Mg on Hf's site next to a vacancy of O in monoclinic HfO2 (P21/c) (charge -1, spin 1/2, on the O site with 3 Hf at a mean 2.08 Å, about C1 symmetry, nucleus: Hf with 6 O at 2.03 to 2.23 Å, with the most spin) was studied in HSE06 hybrid DFT (remark: hardly checked against measurements for such a metal; the orbital term is left out, and may be large; the isotropic part lacks core polarization), where its isotropic ¹⁷⁷Hf hyperfine coupling a equals 225 MHz and its axial ¹⁷⁷Hf hyperfine coupling b (A∥ = a + 2b) equals 14.9 MHz.